Computed values

## Cu2InBS4 (No. 82)
time-dependent r²SCAN results
energy of the dominant peak in the electron energy-loss spectrum from time-dependent DFT: 19.8 eV

## MgCu2Ga3 (No. 71)
r2SCAN results
bulk resistivity at room temperature: 16 μΩ·cm